Calculated properties

When CuInAl3GaO8 (R3m) is calculated with evGW0@r2SCAN (remark: doubtful: a single step from semilocal orbitals may not be sound here), the theoretical band-gap energy is 1.38 eV.